bare Ta(110) substrate, ordered monolayer of the carboxylic acid C7H6O2 (R-COOH → RCOO* + ½ H2, R = phenyl), coverage 4.35 molecules nm⁻², 2 per surface cell | r2SCAN+rVV10 on rev-vdW-DF2 geometries (remark: not checked against measurements) | bare-substrate work function 5.00 eV
amorphous In-Ga-Zn-O (In:Ga:Zn = 1:4:1), H atom (of a hydroxyl; nearest O at 0.983 and 1.90 Å; its O has Ga at 2.03 Å (which has 5 O), Ga at 2.06 Å (5 O), In at 2.49 Å (5 O)) at interstitial H (charge -1; as a hydroxyl; nearest metals Ga at 2.4 Å, Ga at 2.5 Å, Ga at 2.6 Å, Ga at 3.0 Å and In at 3.1 Å) | LAK on r2SCAN geometries (remark: such values missed their lab check, which had only other elements; a learned potential made the glass; metals trap two of the electrons, and in HSE06 such forms are almost never as stable as charge +1) | ²H NMR quadrupolar coupling parameter C_Q 0.236 MHz | quadrupole asymmetry parameter η 0.06
solid Y(bipy)(C6H9O2)3 (C6H9O2 has SMILES CCC(=O)C=C(C)[O-]), molecular solid, P21/c, 4 f.u. per primitive cell, assumed isostructural with the erbium analogue | r2SCAN-D4//rev-vdW-DF2 (remark: the same calculation in rev-vdW-DF2 missed its lab check on differences between like compounds) | static energy of sublimation ΔE_sub, phonons and molecular vibrations excluded 199.9 kJ mol⁻¹ | Δ_subH at 298 K (approximated by static Δ_subE − 2RT) 195.0 kJ mol⁻¹ | D4 London dispersion contribution to the sublimation energy (no vibrations) 116.0 kJ mol⁻¹
the reaction Ru(cymene)(chd)* + O* → Ru(cymene)* + cyclo[CH(O)CH2CH2CHCHCH]* on Ru(10-11), chd: 1,3-cyclohexadiene, cymene: p-cymene | harmonic transition-state theory on rev-vdW-DF2 (remark: this method missed its lab check on barriers; the path may rise further; a much lower path may exist; only an estimate, as no saddle converged) | log10 of the forward rate constant in s⁻¹ at 200 °C, per site at unit coverages -7.0 | log10 of the forward rate constant in s⁻¹ at 300 °C, per site at unit coverages -3.4 | log10 of the forward rate constant in s⁻¹ at 400 °C, per site at unit coverages -0.9 | lg(k_rev/s⁻¹) at 300 °C, site-normalised, unit coverages -22.7
Si2H6 on 1 ML Cl-capped Si(111) (one Cl atop each top Si), molecular adsorption, coverage 0.87 nm⁻² | rev-vdW-DF2//r2SCAN+rVV10 (remark: not checked against measurements; at best metastable, as a reacted form is lower in r2SCAN+rVV10) | E_slab+ads − E_slab − E_ads,free -0.21 eV
amorphous Ga-Zn oxide (Ga:Zn = 1:1), O atom (bonded to 1 Ga and 2 Zn; 3.07 Å from the defect) at an O vacancy (charge 0; the missing O was bonded to 2 Ga and 1 Zn; nearest metals Ga at 1.4 Å, Zn at 1.9 Å, Ga at 2.0 Å, Ga at 3.3 Å and Ga at 3.4 Å) | LAK on r2SCAN geometries (remark: such values missed their lab check; a learned potential made the glass) | C_Q(¹⁷O) 4.42 MHz
Hf0.75Zr0.25O2 (polar orthorhombic Pca2₁) doped with Ca on 6.25% of the cation sublattice and charge-balanced by vacancies on 3.12% of O sites, fully relaxed, single Hf23Zr7Ca2O62 SQS | r2SCAN | mean static relative permittivity at constant strain 22.2 | static dielectric constant for E ∥ a (long axis), clamped cell 19.8 | κ along b (static, fixed strain) 23.0 | clamped static relative permittivity along the polar axis c 23.8
α-quartz silica, K(i)–C(O) pair, total spin moment of 1 μB in the 0 charge state and 0 μB in the -1 charge state | r2SCAN (remark: such energies were too low in their lab check) | classical (Franck-Condon) emission energy for radiative electron capture at charge 0 2.07 eV | vertical photoionization energy for electron emission from charge state -1 4.36 eV | vertical emission energy for radiative capture of a hole by the defect in charge state -1 2.25 eV | vertical optical transition energy for hole ionization at q = 0 4.54 eV
individual P atom on the (0001) surface of Mg | PBEsol (remark: the same calculation in r2SCAN+rVV10 missed its lab check on barriers) | hopping barrier along the easiest diffusion direction 0.212 eV
product-side complex of the gas-phase protolysis Hf(N(CH3)2)4 + N2H4 = Hf(N(CH3)2)3(NH2NH) + HN(CH3)2, singlet state | ωB97X-D3(BJ) | H–N distance (bond formed in the reaction) 1.01 angstrom | H-N Mayer bond order (bond formed by the reaction) 0.94
amorphous In-Ga-Zn-O (In:Ga:Zn = 2:1:1), Ga atom (bonded to 5 O and 1 H; to 5 O without the defect; 1.89 Å from the defect) at interstitial H (charge -1; as H on metal; nearest metals In at 1.8 Å, Ga at 1.9 Å, Ga at 2.7 Å, Ga at 3.2 Å and In at 3.2 Å) | r2SCAN (remark: not checked against measurements; a learned potential made the glass; the structure isn't a minimum in HSE06; usually not the lowest form at this charge; includes a lasting rearrangement of the glass; without the cell's charged background, about 0.2 eV higher per unit of positive charge; with the core hole its sign may differ) | ΔE_B(Ga 1s, initial state) with respect to the pristine-film Ga average 0.26 eV | defect-induced initial-state shift in the Ga 1s binding energy of the same atom 0.17 eV
CH3NHCH2CH2N(CH3)CH3 on the Al-terminated (10-11) surface of Ni2Al3 | optB88-vdW//rev-vdW-DF2 (remark: the same calculation in rev-vdW-DF2 missed its lab check) | chemisorption or physisorption energy (negative if bound) -1.95 eV | reaction energy to form it from the gases CH4, NH3 and H2 3.01 eV
hydroxylated α-Al2O3(0001) with 15.3 bridging OH/nm², reaction O-H* + Ni(acac)2 → O-Ni(acac)* + Hacac (first ligand exchange), 1.37 nm² supercell | rev-vdW-DF2//r2SCAN+rVV10 (remark: r2SCAN+rVV10 missed its lab check on barriers; a spin crossing wasn't calculated; a structure isn't fully relaxed) | activation energy from the adsorbed state 1.71 eV | overall reaction barrier, maximum energy rise from any state to a subsequent state, including product desorption 2.33 eV
nitrided SiO2 on 4H-SiC(11-20), Si atom (bonded to 1 H at 1.74 Å and 4 C at 1.89 to 1.97 Å; bonded to the added H; 3.7 Å into the 4H-SiC from the interface) at interstitial H (charge -1; 3.7 Å into the 4H-SiC from the interface) in a stack | HSE06 (remark: one small model of the interface) | ground-state IAO charge of Si 1.03 e
vapor-phase conversion of RhH2F4 and BH3 into RhH3F3 and BH2F by exchange of ligands | PW6B95-D3(BJ)//ωB97X-D3(BJ) (remark: not checked against measurements; a species has a lower, rearranged form; a species is a high-lying quartet, not what would really form) | 298 K reaction enthalpy -280.6 kJ mol⁻¹
isolated Co adatom on Mo(110) whose top layer contains Ag at a fraction of 1/4 | transition-state theory on RPBE with r2SCAN+rVV10's prefactor (remark: not checked against measurements; functionals disagree on its spin; the added element's arrangement is assumed) | rate constant k_hop(25 °C) per path, easiest direction 1.6e-06 s⁻¹ | rate constant k_hop(100 °C) per path, easiest direction 0.0078 s⁻¹ | rate constant k_hop(250 °C) per path, easiest direction 120 s⁻¹ | rate constant k_hop(400 °C) per path, easiest direction 27000 s⁻¹